Computed values

| Formula | Symmetry | Method | Hole mass (harmonic mean over directions) [m_e] |
|---|---|---|---|
| Pb2O3 | P21/c | DFT-PBE | 2.551 |